With r2SCAN+rVV10, we obtain for Y5Sb4Te (Immm) a colour CIELAB (L*) of 68, a colour CIELAB (a*) of -2, a colour CIELAB (b*) of 1 and a colour CIELAB (C*) of 2.
Calculations on MgAg5Ga (P4/mmm) with DFT (r2SCAN) yield a colour CIELAB (L*) of 93, a colour CIELAB (a*) of -1, a colour CIELAB (b*) of 8 and a colour CIELAB (C*) of 8.
With DFT (r2SCAN), we obtain for Mg2RuAl3 (P63/mmc) a colour CIELAB (L*) of 80, a colour CIELAB (a*) of -3, a colour CIELAB (b*) of 1 and a colour CIELAB (C*) of 3.
Calculations on InAlSn (F-43m) with DFT (r2SCAN) yield a colour CIELAB (L*) of 94, a colour CIELAB (a*) of -3, a colour CIELAB (b*) of 17 and a colour CIELAB (C*) of 17.
With DFT (r2SCAN), we obtain for Ce2Ni21B6 (Fm-3m) a colour CIELAB (L*) of 79, a colour CIELAB (a*) of 0.00, a colour CIELAB (b*) of 1 and a colour CIELAB (C*) of 1.
Calculations on TiAgZn4 (P6/mmm) with DFT (r2SCAN) yield a colour CIELAB (L*) of 74, a colour CIELAB (a*) of 3, a colour CIELAB (b*) of 7 and a colour CIELAB (C*) of 7.
With DFT (r2SCAN), we obtain for ZrFeZn (Imma) a colour CIELAB (L*) of 78, a colour CIELAB (a*) of 0.00, a colour CIELAB (b*) of 3 and a colour CIELAB (C*) of 3.
Calculations on Nb2WMn (Fm-3m) with DFT (r2SCAN) yield a colour CIELAB (L*) of 84, a colour CIELAB (a*) of -1, a colour CIELAB (b*) of 8 and a colour CIELAB (C*) of 8.